{"compound": "monoclinic W5Ru3", "space_group": "#6", "system": "on the lattice of W5Mo3", "method": "PBEsol+DMFT", "calculated E_gap [eV]": 0.00}